* ZnSrO2 (R-3m), (11-20) slab, film thickness 5.7 Å: EV93 ionization potential (IP) 3.87 eV